First-principles data

K2 O7 Si2 Sn2 in P-3m1, temperature: 300 K by r²SCAN → median heat-carrier MFP 20 nm, median group velocity of heat-carrying phonons 2.8 km/s, median heat-carrier lifetime 7.7 ps
4H-BaSrMn<sub>2</sub>O<sub>6</sub>, temperature: 300 K by r²SCAN+U → median heat-carrier MFP 9.7 nm, median group velocity of heat-carrying phonons 3.0 km/s, median heat-carrier lifetime 4.5 ps
hexagonal ZrO, temperature: 600 K by r²SCAN → median heat-carrier MFP 33 nm, median group velocity of heat-carrying phonons 3.7 km/s, median heat-carrier lifetime 8.7 ps
MgBe2Te3 in Cc, at 300 K by r²SCAN+rVV10 → median heat-carrier MFP 130 nm, median group velocity of heat-carrying phonons 2.1 km/s, median heat-carrier lifetime 55 ps
Al1 As1 Te1 in Pca2<sub>1</sub>, temperature: 300 K by r²SCAN → median heat-carrier MFP 39 nm, median group velocity of heat-carrying phonons 2.3 km/s, median heat-carrier lifetime 18 ps
SrMgAsF in P4/nmm, at 300 K by r²SCAN → median heat-carrier MFP 15 nm, median group velocity of heat-carrying phonons 2.2 km/s, median heat-carrier lifetime 7.0 ps
rhabdophane-type NdPO<sub>4</sub>, temperature: 300 K by r²SCAN → median heat-carrier MFP 31 nm, median group velocity of heat-carrying phonons 3.0 km/s, median heat-carrier lifetime 8.6 ps
copper manganese hafnium sulfide Cu<sub>2</sub>MnHfS<sub>4</sub> in I-42m, temperature: 300 K by r²SCAN → median heat-carrier MFP 55 nm, median group velocity of heat-carrying phonons 1.8 km/s, median heat-carrier lifetime 27 ps